Relaxed structures from a DFT study of SiH2I2 adsorbed on Ge(100)-(2×1), with one OH and one H on each dimer, and every OH on the same side of the row

They can include metastable forms and reference structures, such as a clean host or a free molecule. Learned potentials proposed many of the starting structures, and made any amorphous part.

A slab (Ge56H26I2O4Si), relaxed in r2SCAN+rVV10 with the first 32 atoms held:
89
Lattice="11.3135 0 0 0 11.3135 0 0 0 32" pbc="T T F"
H 3.679 0.85 5.012
H 9.329 0.845 5
H 4.81 1.982 5.005
H 10.466 1.981 5.005
H 0.845 3.673 5
H 6.507 3.678 5.011
H 1.98 4.81 5.005
H 7.639 4.811 5.005
H 3.673 6.502 5
H 9.335 6.507 5.012
H 4.809 7.638 5.005
H 10.467 7.639 5.005
H 0.85 9.335 5.012
H 6.502 9.33 5
H 1.982 10.467 5.005
H 7.637 10.466 5.005
Ge 2.828 0 5.94
Ge 8.485 0 5.94
Ge 0 2.828 5.94
Ge 5.657 2.828 5.94
Ge 2.828 5.657 5.94
Ge 8.485 5.657 5.94
Ge 0 8.485 5.94
Ge 5.657 8.485 5.94
Ge 1.414 1.414 7.354
Ge 7.071 1.414 7.354
Ge 4.243 4.243 7.354
Ge 9.899 4.243 7.354
Ge 1.414 7.071 7.354
Ge 7.071 7.071 7.354
Ge 4.243 9.899 7.354
Ge 9.899 9.899 7.354
Ge 11.296 0.024 8.765
Ge 2.802 2.848 8.762
Ge 8.517 2.817 8.758
Ge 0.008 5.63 8.758
Ge 5.637 5.682 8.763
Ge 2.855 8.478 8.76
Ge 8.462 8.502 8.764
Ge 5.671 11.277 8.754
Ge 4.225 1.385 10.078
Ge 7.097 4.265 10.089
Ge 9.891 7.061 10.097
Ge 1.434 9.92 10.1
Ge 1.392 4.235 10.25
Ge 4.246 7.084 10.25
Ge 9.908 1.427 10.254
Ge 7.058 9.887 10.252
Ge 5.709 2.768 11.375
Ge 0.046 8.451 11.418
Ge 2.815 0.025 11.521
Ge 8.467 5.689 11.518
Ge 2.804 5.672 11.668
Ge 5.641 8.492 11.743
Ge 8.487 11.309 11.67
Ge 11.305 2.839 11.751
Ge 4.317 4.121 12.815
Ge 9.998 9.81 12.886
Ge 7.008 1.464 12.992
Ge 1.345 7.139 13.032
Ge 1.463 1.365 13.116
Ge 9.812 4.339 13.055
Ge 7.123 7.039 13.114
Ge 4.154 9.977 13.054
Ge 6.146 5.02 14.129
Ge 3.459 2.334 14.22
Ge 5.176 0.503 14.295
Ge 7.965 3.304 14.287
Ge 10.795 6.194 14.317
Ge 9.077 8.037 14.272
Ge 2.297 8.999 14.31
Ge 0.474 10.742 14.268
H 5.457 7.622 15.51
H 5.553 0.177 15.745
H 8.258 2.94 15.745
O 3.373 3.225 15.82
O 5.265 5.311 15.764
H 11.188 5.836 15.758
H 2.658 8.616 15.753
O 8.929 8.975 15.798
O 11.178 11.143 15.896
H 4.581 4.627 15.962
H 10.448 10.543 16.117
H 8.516 8.483 16.524
H 3.117 2.668 16.564
Si 5.456 6.918 16.814
I 7.73 6.089 17.494
H 4.296 6.442 17.588
I 5.558 9.196 18.081

A slab (Ge56H26I2O4Si), relaxed in r2SCAN+rVV10 with the first 32 atoms held:
89
Lattice="11.3135 0 0 0 11.3135 0 0 0 32" pbc="T T F"
H 3.679 0.85 5.012
H 9.329 0.845 5
H 4.81 1.982 5.005
H 10.466 1.981 5.005
H 0.845 3.673 5
H 6.507 3.678 5.011
H 1.98 4.81 5.005
H 7.639 4.811 5.005
H 3.673 6.502 5
H 9.335 6.507 5.012
H 4.809 7.638 5.005
H 10.467 7.639 5.005
H 0.85 9.335 5.012
H 6.502 9.33 5
H 1.982 10.467 5.005
H 7.637 10.466 5.005
Ge 2.828 0 5.94
Ge 8.485 0 5.94
Ge 0 2.828 5.94
Ge 5.657 2.828 5.94
Ge 2.828 5.657 5.94
Ge 8.485 5.657 5.94
Ge 0 8.485 5.94
Ge 5.657 8.485 5.94
Ge 1.414 1.414 7.354
Ge 7.071 1.414 7.354
Ge 4.243 4.243 7.354
Ge 9.899 4.243 7.354
Ge 1.414 7.071 7.354
Ge 7.071 7.071 7.354
Ge 4.243 9.899 7.354
Ge 9.899 9.899 7.354
Ge 11.287 0.02 8.762
Ge 8.492 2.802 8.758
Ge 2.808 2.854 8.762
Ge 0.026 5.65 8.76
Ge 5.634 5.674 8.764
Ge 2.843 8.449 8.754
Ge 8.467 8.509 8.765
Ge 5.689 11.302 8.758
Ge 4.269 1.438 10.088
Ge 7.062 4.232 10.098
Ge 9.919 7.091 10.1
Ge 1.397 9.87 10.077
Ge 9.877 1.407 10.249
Ge 1.418 4.257 10.25
Ge 4.23 7.059 10.252
Ge 7.079 9.912 10.254
Ge 8.53 5.623 11.419
Ge 2.882 11.254 11.373
Ge 5.637 2.861 11.519
Ge 11.3 8.51 11.52
Ge 8.475 0.011 11.749
Ge 11.289 2.845 11.667
Ge 2.813 5.664 11.743
Ge 5.658 8.481 11.672
Ge 1.489 1.294 12.812
Ge 7.169 6.982 12.89
Ge 9.831 4.312 13.032
Ge 4.18 9.95 12.993
Ge 6.983 1.51 13.054
Ge 4.293 4.211 13.117
Ge 1.325 7.149 13.054
Ge 9.947 9.848 13.113
Ge 3.314 2.192 14.13
Ge 0.628 10.819 14.213
Ge 5.135 0.478 14.288
Ge 7.968 3.363 14.316
Ge 6.25 5.206 14.273
Ge 10.782 6.172 14.311
Ge 8.961 7.914 14.269
Ge 2.346 8.991 14.293
H 2.606 4.796 15.499
H 5.43 0.115 15.746
H 2.718 8.666 15.745
O 0.536 0.399 15.81
O 2.432 2.481 15.764
H 8.361 3.005 15.757
H 11.146 5.791 15.754
O 6.104 6.133 15.806
O 8.359 8.322 15.899
H 1.746 1.8 15.96
H 7.632 7.721 16.128
H 5.707 5.626 16.531
H 0.284 11.156 16.555
Si 2.596 4.095 16.805
I 4.867 3.286 17.519
H 1.433 3.609 17.57
I 2.656 6.381 18.062

A slab (Ge56H26I2O4Si), relaxed in r2SCAN+rVV10 with the first 32 atoms held:
89
Lattice="11.3135 0 0 0 11.3135 0 0 0 32" pbc="T T F"
H 3.679 0.85 5.012
H 9.329 0.845 5
H 4.81 1.982 5.005
H 10.466 1.981 5.005
H 0.845 3.673 5
H 6.507 3.678 5.011
H 1.98 4.81 5.005
H 7.639 4.811 5.005
H 3.673 6.502 5
H 9.335 6.507 5.012
H 4.809 7.638 5.005
H 10.467 7.639 5.005
H 0.85 9.335 5.012
H 6.502 9.33 5
H 1.982 10.467 5.005
H 7.637 10.466 5.005
Ge 2.828 0 5.94
Ge 8.485 0 5.94
Ge 0 2.828 5.94
Ge 5.657 2.828 5.94
Ge 2.828 5.657 5.94
Ge 8.485 5.657 5.94
Ge 0 8.485 5.94
Ge 5.657 8.485 5.94
Ge 1.414 1.414 7.354
Ge 7.071 1.414 7.354
Ge 4.243 4.243 7.354
Ge 9.899 4.243 7.354
Ge 1.414 7.071 7.354
Ge 7.071 7.071 7.354
Ge 4.243 9.899 7.354
Ge 9.899 9.899 7.354
Ge 11.293 0.025 8.763
Ge 2.806 2.846 8.763
Ge 8.511 2.821 8.76
Ge 0.015 5.621 8.754
Ge 5.639 5.681 8.765
Ge 2.861 8.474 8.758
Ge 8.459 8.505 8.763
Ge 5.664 11.287 8.758
Ge 4.233 1.404 10.098
Ge 7.091 4.262 10.1
Ge 9.882 7.042 10.078
Ge 1.44 9.922 10.088
Ge 9.903 1.429 10.25
Ge 7.049 9.893 10.249
Ge 1.402 4.23 10.253
Ge 4.251 7.084 10.254
Ge 5.701 2.795 11.419
Ge 0.053 8.425 11.374
Ge 2.809 0.032 11.518
Ge 8.473 5.681 11.52
Ge 8.461 0.017 11.667
Ge 11.299 2.836 11.743
Ge 2.83 5.653 11.672
Ge 5.647 8.496 11.749
Ge 9.975 9.779 12.812
Ge 4.341 4.154 12.891
Ge 7.003 1.484 13.031
Ge 1.352 7.122 12.993
Ge 1.466 1.382 13.117
Ge 9.811 4.321 13.055
Ge 7.119 7.021 13.112
Ge 4.155 9.995 13.054
Ge 0.486 10.678 14.131
Ge 9.113 7.991 14.213
Ge 5.141 0.534 14.315
Ge 3.423 2.376 14.273
Ge 7.954 3.343 14.311
Ge 6.134 5.086 14.269
Ge 10.831 6.163 14.294
Ge 2.307 8.963 14.288
H 11.091 1.965 15.502
H 11.204 5.839 15.745
H 2.601 8.601 15.746
H 5.534 0.176 15.756
H 8.316 2.96 15.754
O 3.277 3.299 15.809
O 9.02 8.885 15.81
O 10.917 10.964 15.765
O 5.535 5.497 15.899
H 10.231 10.282 15.958
H 4.81 4.896 16.132
H 2.883 2.787 16.533
H 8.764 8.329 16.555
Si 11.077 1.265 16.808
I 2.036 0.457 17.526
H 9.912 0.778 17.569
I 11.132 3.55 18.066

A slab (Ge56H26I2O4Si), relaxed in r2SCAN+rVV10 with the first 32 atoms held:
89
Lattice="11.3135 0 0 0 11.3135 0 0 0 32" pbc="T T F"
H 3.679 0.85 5.012
H 9.329 0.845 5
H 4.81 1.982 5.005
H 10.466 1.981 5.005
H 0.845 3.673 5
H 6.507 3.678 5.011
H 1.98 4.81 5.005
H 7.639 4.811 5.005
H 3.673 6.502 5
H 9.335 6.507 5.012
H 4.809 7.638 5.005
H 10.467 7.639 5.005
H 0.85 9.335 5.012
H 6.502 9.33 5
H 1.982 10.467 5.005
H 7.637 10.466 5.005
Ge 2.828 0 5.94
Ge 8.485 0 5.94
Ge 0 2.828 5.94
Ge 5.657 2.828 5.94
Ge 2.828 5.657 5.94
Ge 8.485 5.657 5.94
Ge 0 8.485 5.94
Ge 5.657 8.485 5.94
Ge 1.414 1.414 7.354
Ge 7.071 1.414 7.354
Ge 4.243 4.243 7.354
Ge 9.899 4.243 7.354
Ge 1.414 7.071 7.354
Ge 7.071 7.071 7.354
Ge 4.243 9.899 7.354
Ge 9.899 9.899 7.354
Ge 11.291 0.022 8.756
Ge 2.807 2.846 8.761
Ge 8.51 2.817 8.76
Ge 0.01 5.632 8.763
Ge 5.64 5.68 8.758
Ge 2.858 8.472 8.759
Ge 8.463 8.503 8.764
Ge 5.671 11.285 8.762
Ge 4.233 1.403 10.095
Ge 7.086 4.264 10.094
Ge 9.883 7.059 10.102
Ge 1.426 9.915 10.084
Ge 9.898 1.413 10.243
Ge 1.403 4.233 10.246
Ge 4.26 7.082 10.246
Ge 7.061 9.887 10.255
Ge 5.693 2.804 11.418
Ge 0.034 8.463 11.418
Ge 2.81 0.014 11.493
Ge 8.459 5.683 11.518
Ge 11.303 2.818 11.715
Ge 2.835 5.661 11.662
Ge 5.663 8.481 11.747
Ge 8.478 11.31 11.687
Ge 4.341 4.174 12.901
Ge 10.001 9.822 12.924
Ge 7.008 1.482 13.011
Ge 9.809 4.294 13.013
Ge 1.373 7.136 12.985
Ge 4.156 9.97 13.02
Ge 1.461 1.359 13.075
Ge 7.129 7.019 13.142
Ge 5.12 0.533 14.236
Ge 3.41 2.352 14.204
Ge 10.852 6.125 14.233
Ge 9.153 7.953 14.228
Ge 7.964 3.328 14.299
Ge 6.147 5.072 14.283
Ge 2.311 8.985 14.28
Ge 0.515 10.742 14.259
H 5.403 0.237 15.71
H 8.338 2.941 15.737
H 11.203 5.81 15.697
H 2.659 8.6 15.726
O 3.237 3.088 15.85
O 5.53 5.415 15.933
O 9.182 8.617 15.93
H 7.934 11.067 15.889
O 11.277 11.132 15.922
H 4.837 4.771 16.148
H 10.704 10.413 16.229
H 2.985 2.445 16.522
H 9.002 7.923 16.576
I 5.977 8.686 16.996
Si 7.551 10.555 17.219
H 8.69 10.143 18.058
I 6.51 1.122 18.418

A slab (Ge56H26I2O4Si), relaxed in r2SCAN+rVV10 with the first 32 atoms held:
89
Lattice="11.3135 0 0 0 11.3135 0 0 0 32" pbc="T T F"
H 3.679 0.85 5.012
H 9.329 0.845 5
H 4.81 1.982 5.005
H 10.466 1.981 5.005
H 0.845 3.673 5
H 6.507 3.678 5.011
H 1.98 4.81 5.005
H 7.639 4.811 5.005
H 3.673 6.502 5
H 9.335 6.507 5.012
H 4.809 7.638 5.005
H 10.467 7.639 5.005
H 0.85 9.335 5.012
H 6.502 9.33 5
H 1.982 10.467 5.005
H 7.637 10.466 5.005
Ge 2.828 0 5.94
Ge 8.485 0 5.94
Ge 0 2.828 5.94
Ge 5.657 2.828 5.94
Ge 2.828 5.657 5.94
Ge 8.485 5.657 5.94
Ge 0 8.485 5.94
Ge 5.657 8.485 5.94
Ge 1.414 1.414 7.354
Ge 7.071 1.414 7.354
Ge 4.243 4.243 7.354
Ge 9.899 4.243 7.354
Ge 1.414 7.071 7.354
Ge 7.071 7.071 7.354
Ge 4.243 9.899 7.354
Ge 9.899 9.899 7.354
Ge 11.291 0.022 8.765
Ge 2.806 2.848 8.758
Ge 8.508 2.808 8.76
Ge 0.015 5.633 8.76
Ge 5.637 5.678 8.763
Ge 2.847 8.469 8.757
Ge 8.465 8.507 8.76
Ge 5.681 11.291 8.757
Ge 4.242 1.408 10.08
Ge 7.075 4.241 10.091
Ge 9.89 7.065 10.091
Ge 1.417 9.902 10.095
Ge 1.397 4.227 10.249
Ge 4.242 7.08 10.245
Ge 9.899 1.418 10.26
Ge 7.084 9.91 10.252
Ge 5.672 2.803 11.442
Ge 2.833 0.006 11.459
Ge 8.491 5.646 11.472
Ge 0.002 8.472 11.45
Ge 8.488 0.011 11.729
Ge 11.303 2.822 11.736
Ge 2.81 5.658 11.673
Ge 5.66 8.508 11.696
Ge 4.307 4.172 12.934
Ge 1.474 1.313 13.024
Ge 6.997 1.497 13.04
Ge 9.815 4.31 13.046
Ge 7.126 7.01 12.997
Ge 1.34 7.13 12.998
Ge 10.011 9.843 13.006
Ge 4.18 9.986 13.005
Ge 3.363 2.31 14.209
Ge 6.146 5.117 14.213
Ge 9.046 7.941 14.201
Ge 2.344 8.969 14.244
Ge 5.138 0.524 14.295
Ge 7.934 3.377 14.288
Ge 10.813 6.158 14.292
Ge 0.59 10.722 14.275
H 5.485 0.164 15.747
H 2.716 8.592 15.685
H 0.276 10.997 15.745
O 0.093 2.634 15.821
H 8.203 3.108 15.765
O 5.448 5.425 15.848
H 11.149 5.847 15.755
H 1.049 2.838 15.94
O 2.783 2.854 15.852
H 3.346 3.552 16.209
O 9.444 1.012 16.333
H 6.078 5.857 16.437
I 8.339 8.6 16.603
H 9.139 0.202 16.754
Si 10.632 1.885 17.03
H 0.205 1.057 17.873
I 9.645 3.576 18.532

A slab (Ge56H24O4), relaxed in r2SCAN+rVV10 with the first 32 atoms held:
84
Lattice="11.3135 0 0 0 11.3135 0 0 0 28" pbc="T T F"
H 3.679 0.85 5.012
H 9.329 0.845 5
H 4.81 1.982 5.005
H 10.466 1.981 5.005
H 0.845 3.673 5
H 6.507 3.678 5.011
H 1.98 4.81 5.005
H 7.639 4.811 5.005
H 3.673 6.502 5
H 9.335 6.507 5.012
H 4.809 7.638 5.005
H 10.467 7.639 5.005
H 0.85 9.335 5.012
H 6.502 9.33 5
H 1.982 10.467 5.005
H 7.637 10.466 5.005
Ge 2.828 0 5.94
Ge 8.485 0 5.94
Ge 0 2.828 5.94
Ge 5.657 2.828 5.94
Ge 2.828 5.657 5.94
Ge 8.485 5.657 5.94
Ge 0 8.485 5.94
Ge 5.657 8.485 5.94
Ge 1.414 1.414 7.354
Ge 7.071 1.414 7.354
Ge 4.243 4.243 7.354
Ge 9.899 4.243 7.354
Ge 1.414 7.071 7.354
Ge 7.071 7.071 7.354
Ge 4.243 9.899 7.354
Ge 9.899 9.899 7.354
Ge 11.294 0.022 8.761
Ge 2.806 2.848 8.76
Ge 8.512 2.816 8.761
Ge 0.012 5.63 8.761
Ge 5.638 5.68 8.761
Ge 2.855 8.473 8.759
Ge 8.462 8.504 8.761
Ge 5.669 11.286 8.759
Ge 4.227 1.399 10.091
Ge 7.083 4.256 10.093
Ge 9.886 7.059 10.094
Ge 1.43 9.914 10.092
Ge 9.906 1.422 10.25
Ge 1.406 4.235 10.25
Ge 4.251 7.082 10.248
Ge 7.06 9.89 10.248
Ge 5.687 2.794 11.416
Ge 0.034 8.456 11.417
Ge 2.81 0.019 11.504
Ge 8.466 5.677 11.505
Ge 8.481 -0.001 11.677
Ge 0.004 2.824 11.732
Ge 2.829 5.661 11.677
Ge 5.652 8.489 11.734
Ge 4.321 4.143 12.904
Ge 9.999 9.821 12.906
Ge 7 1.467 13.003
Ge 9.825 4.318 13.02
Ge 1.361 7.142 13.004
Ge 4.161 9.981 13.031
Ge 1.473 1.356 13.098
Ge 7.122 7.019 13.102
Ge 6.153 5.043 14.226
Ge 9.097 7.99 14.226
Ge 5.144 0.523 14.285
Ge 3.4 2.337 14.267
Ge 7.977 3.319 14.266
Ge 10.822 6.166 14.267
Ge 2.306 8.998 14.285
Ge 0.492 10.742 14.267
H 5.535 0.163 15.726
H 8.315 2.962 15.723
H 11.179 5.827 15.724
H 2.666 8.607 15.726
O 3.045 2.944 15.912
O 5.395 5.218 15.867
O 8.918 8.748 15.867
O 11.2 11.099 15.913
H 3.665 3.658 16.123
H 10.487 10.479 16.125
H 6.042 5.357 16.566
H 8.76 8.102 16.563
